Q: What does PBEsol give for a neutral O vacancy (next to 1 Co and 1 Te) in Ba2La2CoTe2O12 in R-3 (38-atom cell) (remark: doubtful)?
A: The computed maximum gap around the Fermi energy is 0.263 eV.